First-principles data

The (10-1) surface of LuIr4B4 [P2/c] was studied in r²SCAN, where its ΔE_ads of undissociated CH4 at the r²SCAN level equals -0.42 eV.

orthorhombic PrNiIn2(1 3 5) surface [Cmcm] was studied in r²SCAN, where its ΔE_ads of undissociated CH4 at the r²SCAN level equals -0.26 eV.

Within r²SCAN, orthorhombic RhPtGa(0 1 3) surface [Pnma] is found to have a ΔE_ads of undissociated CH4 at the r²SCAN level of -0.13 eV.

MnP-type rhodium germanide(0 1 1) surface was studied in r²SCAN, where its ΔE_ads of undissociated CH4 at the r²SCAN level equals -0.07 eV.

orthorhombic SmIrIn(2 1 0) surface [Pnma] was studied in r²SCAN, where its ΔE_ads of undissociated CH4 at the r²SCAN level equals -0.24 eV.

Within r²SCAN, hexagonal Sc3Ti2Si3(10-10) surface [P63/mcm] is found to have a ΔE_ads of undissociated CH4 at the r²SCAN level of -0.22 eV.

hexagonal La3ZnAlO7(11-20) surface [P63] was studied in r²SCAN, where its ΔE_ads of undissociated CH4 at the r²SCAN level equals -0.26 eV.

orthorhombic La2Os(0 0 1) surface [Pnma] was studied in r²SCAN, where its ΔE_ads of undissociated CH4 at the r²SCAN level equals -0.12 eV.